Calculated properties

formula  space group  case  theory  calculated band-gap energy [eV]
SmTi2AlN  P4/mmm  under an applied pressure of 1.5 GPa  DFT (PBEsol)  0.00
CdHgO2  I-42d  -  SCAN  0.00